Calculated properties

Compound  Space group  Method  Result
Cs4BeAl3Ti3O12(AsO4)  P1  DFT-r2SCAN  density 3.70 g/cm³; energy above competing phases 17 meV/atom; cohesive energy 5.66 eV/atom
Cu3TiO4  C2/m  DFT-r2SCAN  calculated least direct gap 0.85 eV
Y5CuTe4  I4/m  r²SCAN+rVV10  formation energy -1.30 eV per atom
HfH2TeO6  P1  r²SCAN+D4  shear modulus 36 GPa; Young's modulus 93 GPa